- C6H8ClNO2 (P2_1/c): r2SCAN+rVV10 average QTAIM charge of C 0.36 e, average QTAIM charge of H 0.29 e, average QTAIM charge of O -1.19 e, average QTAIM charge of N -1.36 e, average QTAIM charge of Cl -0.75 e
- HfTl2Br4Cl2 (C2/m): r2SCAN+rVV10 computed E_g 3.47 eV